{"compound": "C", "space_group": "Fd-3m", "system": "V on C's site, charge +1, V relaxed off the site, no free-carrier scattering, 1e20 defects/cm³", "method": "PBEsol (partly with r2SCAN force constants) + T-matrix and Boltzmann transport", "remark": "the same calculation in r2SCAN missed its lab check on dopants that give free carriers; from a small supercell, whose images affect the defect strongly", "lattice thermal conductivity at 300 K (free paths limited by boundaries to 20 nm) [W/(m K)]": 60.2, "lattice thermal conductivity at 300 K (free paths limited by boundaries to 100 nm) [W/(m K)]": 148, "lattice thermal conductivity at 300 K (free paths limited by boundaries to 1000 nm) [W/(m K)]": 274}
{"compound": "c-BP", "system": "Si-for-P substitution (Si(P)), charge -1, no free-carrier scattering, 1e20 defects/cm³", "method": "HSE06 (partly with r2SCAN force constants) + T-matrix and Boltzmann transport", "remark": "the same calculation in r2SCAN missed its lab check on dopants that give free carriers; the change in the bonds probably reaches beyond the atoms calculated", "lattice thermal conductivity at 300 K (with only the defect's mass change) [W/(m K)]": 528, "lattice thermal conductivity at 300 K (with only the defect's force-constant change) [W/(m K)]": 483}
{"compound": "β-Si3N4", "system": "Au-for-Si substitution (Au(Si)), charge -3, Au relaxed off the site, no free-carrier scattering, 1e20 defects/cm³, averaged over directions", "method": "PBEsol (partly with r2SCAN force constants) + T-matrix and Boltzmann transport", "remark": "the same calculation in r2SCAN missed its lab check on dopants that give free carriers; the defect's scattering is probably a little low; this method makes the pure crystal's conductivity far too high", "lattice thermal conductivity at 300 K (with only the defect's force-constant change) [W/(m K)]": 54.8}
{"compound": "BN", "space_group": "F-43m", "system": "interstitial Si, neutral, 1e20 defects/cm³", "method": "HSE06 (partly with r2SCAN force constants) + T-matrix and Boltzmann transport", "remark": "the same calculation in r2SCAN missed its lab check; from a small supercell, whose images affect the defect strongly", "lattice thermal conductivity at 300 K (with only the defect's force-constant change, as if it had no mass) [W/(m K)]": 273}
{"compound": "zinc-blende GaAs", "system": "P-for-Ga substitution (P(Ga)), charge +2, no free-carrier scattering, 1e20 defects/cm³", "method": "PBEsol (partly with r2SCAN force constants) + T-matrix and Boltzmann transport", "remark": "the same calculation in r2SCAN missed its lab check on dopants that give free carriers; the defect's scattering is probably a little low", "lattice thermal conductivity at 300 K (free paths limited by boundaries to 20 nm) [W/(m K)]": 5.04, "lattice thermal conductivity at 300 K (free paths limited by boundaries to 100 nm) [W/(m K)]": 10.4, "lattice thermal conductivity at 300 K (free paths limited by boundaries to 1000 nm) [W/(m K)]": 19.6}
{"compound": "monoclinic HfO2", "space_group": "P21/c", "system": "Be on Hf's site, charge -2, Be relaxed off the site, like an interstitial beside a vacancy, no free-carrier scattering, 1e20 defects/cm³, averaged over directions", "method": "PBEsol (partly with r2SCAN force constants) + T-matrix and Boltzmann transport", "remark": "the same calculation in r2SCAN missed its lab check on dopants that give free carriers; the defect's scattering is probably a little low; the host's anharmonic force constants fit less well than usual", "lattice thermal conductivity at 300 K (free paths limited by boundaries to 20 nm) [W/(m K)]": 4.43, "lattice thermal conductivity at 300 K (free paths limited by boundaries to 100 nm) [W/(m K)]": 6.42, "lattice thermal conductivity at 300 K (free paths limited by boundaries to 1000 nm) [W/(m K)]": 8.67}
{"compound": "wurtzite AlN", "space_group": "#186", "system": "Fe-for-Al substitution (Fe(Al)), charge -1, 4 unpaired electrons, no free-carrier scattering, averaged over directions", "method": "r2SCAN + T-matrix and Boltzmann transport", "remark": "this method missed its lab check on dopants that give free carriers; the defect's scattering is probably a little low; leaves out scattering by the defect's spin or reorientation", "lattice thermal conductivity at 300 K (1e17 defects/cm³) [W/(m K)]": 343, "lattice thermal conductivity at 300 K (1e18 defects/cm³) [W/(m K)]": 334, "lattice thermal conductivity at 300 K (1e19 defects/cm³) [W/(m K)]": 280, "lattice thermal conductivity at 300 K (1e20 defects/cm³) [W/(m K)]": 153, "lattice thermal conductivity at 300 K (1e21 defects/cm³) [W/(m K)]": 56.7}
{"compound": "monoclinic Ga2O3", "system": "Ta-for-Ga substitution (Ta(Ga)), octahedral Ga site, charge +2, no free-carrier scattering, 1e20 defects/cm³, averaged over directions", "method": "r2SCAN + T-matrix and Boltzmann transport", "remark": "this method missed its lab check on dopants that give free carriers; the defect's scattering is probably a little low", "lattice thermal conductivity at 300 K (with only the defect's force-constant change) [W/(m K)]": 15.7}
{"compound": "β-SiC", "system": "Ga-for-Si substitution (Ga(Si)), charge -1, no free-carrier scattering", "method": "r2SCAN + T-matrix and Boltzmann transport", "remark": "this method missed its lab check on dopants that give free carriers; the defect's scattering is probably a little low; may not be converged in the phonon mesh", "lattice thermal conductivity at 300 K (1e17 defects/cm³) [W/(m K)]": 503, "lattice thermal conductivity at 300 K (1e18 defects/cm³) [W/(m K)]": 490, "lattice thermal conductivity at 300 K (1e19 defects/cm³) [W/(m K)]": 415, "lattice thermal conductivity at 300 K (1e20 defects/cm³) [W/(m K)]": 255, "lattice thermal conductivity at 300 K (1e21 defects/cm³) [W/(m K)]": 117}
{"compound": "zinc-blende InAs", "space_group": "F-43m", "system": "Sb on In's site, charge +2, no free-carrier scattering", "method": "r2SCAN + T-matrix and Boltzmann transport", "remark": "this method missed its lab check on dopants that give free carriers; the defect's scattering is probably a little low; the host's gap nearly or wholly closes in this functional", "lattice thermal conductivity at 300 K (1e17 defects/cm³) [W/(m K)]": 24.2, "lattice thermal conductivity at 300 K (1e18 defects/cm³) [W/(m K)]": 24.1, "lattice thermal conductivity at 300 K (1e19 defects/cm³) [W/(m K)]": 23.4, "lattice thermal conductivity at 300 K (1e20 defects/cm³) [W/(m K)]": 19.3, "lattice thermal conductivity at 300 K (1e21 defects/cm³) [W/(m K)]": 11.6}
{"compound": "wurtzite GaN", "system": "K-for-Ga substitution (K(Ga)), charge -2, no free-carrier scattering, 1e20 defects/cm³, averaged over directions", "method": "PBEsol (partly with r2SCAN force constants) + T-matrix and Boltzmann transport", "remark": "the same calculation in r2SCAN missed its lab check on dopants that give free carriers; the defect's scattering is probably a little low", "lattice thermal conductivity at 300 K (with only the defect's force-constant change) [W/(m K)]": 84.0}
{"compound": "wurtzite ZnO", "system": "Au-for-Zn substitution (Au(Zn)), charge -1, Au relaxed off the site, no free-carrier scattering, 1e20 defects/cm³, averaged over directions", "method": "r2SCAN + T-matrix and Boltzmann transport", "remark": "this method missed its lab check on dopants that give free carriers", "lattice thermal conductivity at 300 K (with only the defect's mass change) [W/(m K)]": 30.5}
{"compound": "ZnInGaO4", "space_group": "#160", "system": "F-for-O substitution (F(O)), ordered model, (1 Ga + 3 Zn)-coordinated O site, charge +1, no free-carrier scattering, averaged over directions", "method": "PBEsol (partly with r2SCAN force constants) + T-matrix and Boltzmann transport", "remark": "the same calculation in r2SCAN missed its lab check on dopants that give free carriers; the defect's scattering is probably a little low; the real, disordered material conducts heat much less well", "lattice thermal conductivity at 300 K (1e17 defects/cm³) [W/(m K)]": 23.2, "lattice thermal conductivity at 300 K (1e18 defects/cm³) [W/(m K)]": 23.2, "lattice thermal conductivity at 300 K (1e19 defects/cm³) [W/(m K)]": 22.7, "lattice thermal conductivity at 300 K (1e20 defects/cm³) [W/(m K)]": 20.2, "lattice thermal conductivity at 300 K (1e21 defects/cm³) [W/(m K)]": 13.6}
{"compound": "zinc-blende AlP", "system": "O-for-P substitution (O(P)), charge -1, O relaxed off the site, no free-carrier scattering", "method": "r2SCAN + T-matrix and Boltzmann transport", "remark": "this method missed its lab check on dopants that give free carriers; the defect's scattering is probably a little low", "lattice thermal conductivity at 300 K (1e17 defects/cm³) [W/(m K)]": 106, "lattice thermal conductivity at 300 K (1e18 defects/cm³) [W/(m K)]": 104, "lattice thermal conductivity at 300 K (1e19 defects/cm³) [W/(m K)]": 91.4, "lattice thermal conductivity at 300 K (1e20 defects/cm³) [W/(m K)]": 49.4, "lattice thermal conductivity at 300 K (1e21 defects/cm³) [W/(m K)]": 17.7}
{"compound": "α-Al2O3", "system": "Li-for-Al substitution (Li(Al)), charge -2, no free-carrier scattering, 1e20 defects/cm³, averaged over directions", "method": "PBEsol (partly with r2SCAN force constants) + T-matrix and Boltzmann transport", "remark": "the same calculation in r2SCAN missed its lab check on dopants that give free carriers", "lattice thermal conductivity at 300 K (with only the defect's mass change) [W/(m K)]": 35.4}
{"compound": "bixbyite In2O3", "space_group": "#206", "system": "As interstitial (As(i)), charge +3, no free-carrier scattering", "method": "HSE06 (partly with r2SCAN force constants) + T-matrix and Boltzmann transport", "remark": "the same calculation in r2SCAN missed its lab check on dopants that give free carriers; the defect's scattering is probably a little low; rough, as it's largely extrapolated to long waves; rough, as an atom is too loosely held to be harmonic", "lattice thermal conductivity at 300 K (1e21 defects/cm³) [W/(m K)]": 1.96}
{"compound": "Ge-I", "system": "substitutional In dopant (In(Ge)), charge -1, no free-carrier scattering, 1e20 defects/cm³", "method": "r2SCAN + T-matrix and Boltzmann transport", "remark": "this method missed its lab check on dopants that give free carriers", "lattice thermal conductivity at 300 K (free paths limited by boundaries to 20 nm) [W/(m K)]": 7.16, "lattice thermal conductivity at 300 K (free paths limited by boundaries to 100 nm) [W/(m K)]": 14.2, "lattice thermal conductivity at 300 K (free paths limited by boundaries to 1000 nm) [W/(m K)]": 24.7}
{"compound": "MgO", "space_group": "Fm-3m", "system": "Pb on Mg's site, neutral, 1e20 defects/cm³", "method": "PBEsol (partly with r2SCAN force constants) + T-matrix and Boltzmann transport", "remark": "the same calculation in r2SCAN missed its lab check", "lattice thermal conductivity at 300 K (with only the defect's mass change) [W/(m K)]": 41.7, "lattice thermal conductivity at 300 K (with only the defect's force-constant change) [W/(m K)]": 39.4}